Computed values

- SiO adsorbed on Mo(321): rev-vdW-DF2 shortest bond from adsorbate O to surface Mo 2.15 Å, shortest bond from adsorbate Si to surface Mo 2.49 Å, O-Si bond length within the adsorbate 1.74 Å
- a free-standing (011) film of 8 cation layers cut from polar orthorhombic (Pca21) Hf0.5Zr0.5O2, polar axis c, Hf and Zr in alternate planes, with 5 H2O taken up on each face per 37 Å² cell: r2SCAN+rVV10 (remark: not checked against measurements; some molecules are loosely bound and turn easily; sensitive to the arrangement of H) vacuum level at the polarization's positive face minus that at its negative face -2.75 eV
- C2H2 adsorbed on Sc/Si-terminated ScSi(010) (axes c < a < b): r2SCAN+rVV10//rev-vdW-DF2 (remark: the same calculation in rev-vdW-DF2 missed its lab check; the program warned about an electronic state) adsorption energy (negative if bound) -2.21 eV, formation energy (against CH4(g) and H2(g)) 2.70 eV
- W (110), bare, reaction [CH2O]* + Mo(cht)(CO)3 → [CH2O]Mo(cht)(CO)2* + CO (Mo(cht)(CO)3 = tricarbonyl(cycloheptatriene)molybdenum) at a full inhibitor layer of trimethoxy(propyl)silane (bound by Si(nPr)(OMe)3 → SiC5H13O2* + CH2O* + ½ H2; 2.0 per nm²), 10 Pa gas pressure, 1.48 nm² cell: transition-state theory on r2SCAN+rVV10 (remark: not checked against measurements; from a constrained structure, not a true saddle; the constraint may raise the top; with estimated vibrations) log10 of the prefactor of the reaction from the adsorbed state in s⁻¹ (250 °C) 9.4, log10 of the rate constant of the reaction from the adsorbed state in s⁻¹ (250 °C) -11.3
- reaction H₂O₂ + Si(OH)₃(N(SiH₃)₂) → Si(OH)₃(OOH) + SiH₃(NHSiH₃) in aqueous solution, undissociated species, c = 1 mol/L, pure H2O as implicit solvent only: PBE0-D3(BJ)/SMD//B3LYP-D4 (remark: checked against only a few measurements) Gibbs energy of reaction at 25 °C -12.1 kJ/mol
- the gas-phase dissociation ZnCl(OtBu)⁻ → ZnCl + OtBu⁻: ωB97M-V//ωB97X-D3(BJ) (remark: not checked against measurements) dissociation energy at 0 K 2.61 eV
- NH₃-induced B–O bond rupture in aqueous solution for the borosilicate glass model B(OH)₂-OSi(OH)₃, associative alternative to the lowest reaction path identified, at 1 M etchant with 3 more explicit waters: PBE0-D3(BJ)/SMD//B3LYP-D4 (remark: this method missed its lab check) Gibbs energy barrier at 25 °C (largest rise from the reactants or any minimum reached first) 96.3 kJ/mol
- gas-phase ion-pair formation e⁻ + InMe2(SiMe3) → InMe2⁻ + SiMe3⁺ + e⁻: r2SCAN-D4//ωB97X-D3(BJ) (remark: not checked against measurements) thermochemical threshold energy at 0 K 7.53 eV
- oxygen-deficient Al-doped rutile TiO₂ (2 Ti-site Al and 1 O vacancy in 16 f.u.), coherent epitaxial (101) film on RuO₂, most stable of the arrangements tested, P1 structure: DFT-PBEsol (remark: not checked against measurements; the rutile cell can't hold a distortion that may lower it; for one orientation of the dopants) lowest zone-center optical phonon (47-atom cell, no LO-TO splitting) 43 cm-1, highest zone-center optical phonon (47-atom cell, no LO-TO splitting) 893 cm-1
- gas-phase dissociative ionization e⁻ + SnHEt3 → SnHEt2⁺ + C2H5 + 2 e⁻: B2GP-PLYP-D3(BJ)//ωB97X-D3(BJ) (remark: not checked against measurements) thermochemical threshold energy at 0 K 9.19 eV
- AlAs (space group F-43m), Si on Al's site at the antiphase boundary on (110), after sliding sideways from the ideal structure, charge +1: PBEsol on r2SCAN geometries (remark: not checked against measurements; the reference site may not be converged) segregation energy (on the site nearest the fault plane, negative if bound) -0.616 eV
- amorphous InGaZnO₄ (a-InGaZnO₄), In atom (bonded to 5 O; 3.23 Å from the defect) at an O vacancy (charge 0; the missing O was bonded to 3 In; nearest metals In at 1.7 Å, In at 1.8 Å, In at 2.1 Å, Zn at 3.1 Å and In at 3.2 Å): DFT-r2SCAN (remark: such values missed their lab check, which had only other elements; a learned potential made the glass) quadrupole coupling C_Q of ¹¹⁵In 197 MHz, field-gradient asymmetry η 0.85
- bare C54-TiSi2(001), reaction MoOF4 → MoF4* + O* (with further changes of bonds), 1.57 nm² cell: r2SCAN+rVV10 (remark: other bonds change too; the slab has a lower form) Mo-O distance at the transition state (a bond that the reaction breaks) 2.69 Å, lower bound on the transition state's imaginary frequency 95 cm-1
- reaction 3/2 [Al(N(CH3)2)3]2(g) + Ni(CH2CHCH2)2(g) + 5/2 H2(g) → NiAl(s) + 2 Al(CH2CHCH2)(N(CH3)2)2(g) + 5 HN(CH3)2(g): rev-vdW-DF2 (remark: this method missed its lab check, putting depositions too far uphill) electronic reaction energy 2.09 eV, reaction free energy with each gas at 1 bar (200 °C) -0.10 eV, reaction free energy with each gas at 1 bar (300 °C) -0.62 eV, reaction free energy with each gas at 1 bar (400 °C) -1.14 eV
- Cu2O(100) with 5.6 bridging OH per nm² (a model of copper's native oxide), butylphosphonic acid adsorbed, 1.43 nm² cell: rev-vdW-DF2//r2SCAN+rVV10 (remark: not checked against measurements) molecular adsorption energy (negative if bound) -1.38 eV
- gaseous RhCl2Br, name: bromodichlororhodium: ωB97X-D3(BJ) (remark: a ground state's spin is unsure) harmonic wavenumber (mode 1 of 6 in ascending order) 83 cm-1, harmonic wavenumber (mode 2 of 6 in ascending order) 89 cm-1, harmonic wavenumber (mode 3 of 6 in ascending order) 96 cm-1, harmonic wavenumber (mode 4 of 6 in ascending order) 314 cm-1, harmonic wavenumber (mode 5 of 6 in ascending order) 430 cm-1, harmonic wavenumber (mode 6 of 6 in ascending order) 445 cm-1
- the reaction Al(CH3)3* → Al(CH3)2* + CH3* on Al/Ir-terminated IrAl(110): RPBE//rev-vdW-DF2 (remark: this method puts whole depositions too far uphill; a bond is so stretched that an adsorbate may be little more than its pieces) reaction energy (each species adsorbed separately) -0.28 eV
- a-In-Ga-O (cation ratio In:Ga = 1:1), O atom (bonded to 2 In and 1 Ga at 1.84 to 2.18 Å) (the higher in coupling of 2 such), quenched sample no. 3, free of defects: r2SCAN with semicore states (remark: such values missed their lab check; a learned potential made the glass; the sign means little, as η is near 1) quadrupole coupling C_Q of ¹⁷O 4.67 MHz
- β-Si3N4 (space group P63/m), O on N's site next to P on Si's site, charge +1, spin 1/2, on the N site with 3 Si at a mean 1.73 Å, about Cs symmetry, nucleus: Si with 4 N at 1.72 to 1.78 Å, 3.07 Å from the atom with the most spin, mean of 2 alike: PBEsol on HSE06 geometries (remark: this charge is never the stable one) net spin on the atom (in its Voronoi cell) 0.009 electrons
- C at the coherent interface of Ir(111) with Ru(0001), one solute atom per 0.77 nm², matched at 1:1 surface cells, rotated by 0°, Ru strained by 0.5% and 0.5%: RPBE (remark: the same calculation in r2SCAN missed its lab check; an idealized interface, with no sites tried inside the Ru; the conductor would break within itself first) Rice-Wang change in the work of separation per solute atom (negative if embrittling) (solute on the Ru fracture surface) -2.02 eV
- AlN(0001) with 0.75 ML NH₂ + 0.25 ML NH₃ on the surface Al atoms, bis(ethylbenzene)molybdenum adsorbed, 10 Pa gas pressure, 1.00 nm² cell: transition-state theory on r2SCAN+rVV10 (remark: not checked against measurements; a structure isn't fully relaxed; the polar slab has an unscreened field) log10 of the equilibrium fractional coverage by the intact molecule, ignoring reactions (250 °C) -6.0
- monoclinic hafnium oxide (space group P2₁/c, No. 14), pair made of H in an interstitial position and a native O interstitial, charge +1, at a 3-fold site of O, C1 symmetry, local vibrational mode: the 3rd highest of 4, mainly a stretch of O-O: DFT-r2SCAN (remark: its lab check passed, but had no case like this) harmonic wavenumber 895 cm-1, harmonic wavenumber (¹⁸O in place of ¹⁶O at the defect's O) 871 cm-1, harmonic wavenumber (¹⁸O in place of ¹⁶O at an O 1.49 Å from the defect's O) 871 cm-1
- gas-phase reaction CrCl3 → CrCl2 + Cl: a collision-limit estimate on PBE0-D3(BJ) (remark: not checked against measurements) log10 of an upper bound on the high-pressure rate constant in s⁻¹ (200 °C) -15.1, log10 of an upper bound on the high-pressure rate constant in s⁻¹ (300 °C) -9.5, log10 of an upper bound on the high-pressure rate constant in s⁻¹ (400 °C) -5.6
- amorphous SiO₂ surface with an OH density of 4.1 nm⁻², reaction O-H* + AlMe2(OiPr) → O-AlMe2* + iPrOH (AlMe2(OiPr) = isopropoxodimethylaluminium) at a full inhibitor layer of bis(dimethylamino)dimethylsilane (bound by SiMe2(NMe2)2 + H* → SiC4H12N* + C2H7N; 2.1 per nm²), in-plane cell area 1.45 nm²: HSE06-D3(BJ)//r2SCAN+rVV10 (remark: not checked against measurements; one patch of a glass that a learned potential made; the slab has a lower form; the top may be a constrained point on the way into the layer) transition-state energy (relative to the separated reactants) -0.74 eV
- isolated Cr⁰–Rb⁰ atom pair, lowest-lying state found, classical elastic scattering, repulsive part of the interaction, vs. relative kinetic energy: scalar-relativistic MP2 (remark: not checked against measurements; less sure, as one determinant describes the pair poorly) momentum-transfer cross section (at 100 eV) 3.99 Å², momentum-transfer cross section (at 300 eV) 2.44 Å², momentum-transfer cross section (at 1000 eV) 1.29 Å², momentum-transfer cross section (at 3000 eV) 0.639 Å²
- polar orthorhombic (Pca21) ZrO2 with In on 6.25% of the cation sites and Nb on 6.25% of the cation sites, stress-free, one quasi-random Zr28In2Nb2O64 cell, uniform polarization reversal with oxygen crossing the cation planes, through Pbcm: DFT-r2SCAN (remark: the same calculation in r2SCAN+rVV10 missed its lab check; real films switch at far lower fields) intrinsic coercive field from the path's steepest slope (forward) 14.3 MV/cm, intrinsic coercive field from the path's steepest slope (backward) 13.9 MV/cm
- SiF₃(OS(O)₂(OH)) → SiF₃(OP(O)(OH)₂) step in water (H₃PO₄ consumed, H₂SO₄ produced), undissociated species, c = 1 mol/L, pure H2O as implicit solvent only: PBE0-D3(BJ)/SMD//B3LYP-D4 (remark: checked against only a few measurements) Gibbs energy of reaction at 25 °C -25.8 kJ/mol
- 4H-SiC (space group P63mc), P on C's site next to interstitial H, 4H polytype, charge +1, spin 1/2, on the hexagonal site of C, about Cs symmetry: DFT-HSE06 (remark: this charge is never the stable one) net spin on all the C atoms 0.24 electrons, net spin on all the H atoms 0.37 electrons, net spin on all the P atoms 0.10 electrons, net spin on all the Si atoms 0.28 electrons
- amorphous In₂O₃ (a-In₂O₃), In atom (neighbours O at 2.11, 2.15, 2.21, 2.25 and 2.31 Å; H at 1.90 Å; nearest metal In at 3.18 Å; 1.9 Å from the defect) at interstitial H (charge -1; as H on metal; nearest metals In at 1.9 Å, In at 2.0 Å, In at 2.8 Å, In at 2.8 Å and In at 3.1 Å): HSE06 ΔSCF on r2SCAN geometries (remark: not checked against measurements; a learned potential made the glass; usually not the lowest form at this charge; includes a lasting rearrangement of the glass; without the cell's charged background, about 0.2 eV higher per unit of positive charge) core-level In 3d binding-energy shift (relative to its element's mean in the defect-free film) -0.16 eV
- the reaction Rh(C2H5)(CO)2* → Rh(C2H4)(CO)2* + H* on Al/Rh-terminated RhAl(110): rev-vdW-DF2 (remark: this method missed its lab check; the barrier may be too low, as DFT didn't follow the whole path) activation barrier from the adsorbed reactant 0.38 eV
- diamond cubic Si (space group Fd-3m), Cl on Si's site, charge +2, spin 1/2, about C2v symmetry: DD-PBE0 on HSE06 geometries net spin on all the Cl atoms 0.05 electrons, net spin on all the Si atoms 0.95 electrons
- zinc-blende SiGe, germanium–silicon divacancy, an ordered alloy, charge -3, spin 1/2, about C1 symmetry, nucleus: Ge with 3 Si at 2.42 to 2.45 Å, 3.41 Å from the atom with the most spin: DD-PBE0 on HSE06 geometries (remark: sensitive to the k-mesh; the isotropic part lacks core polarization) isotropic ⁷³Ge hyperfine coupling a -108 MHz, axial ⁷³Ge hyperfine coupling b (A∥ = a + 2b) -4.98 MHz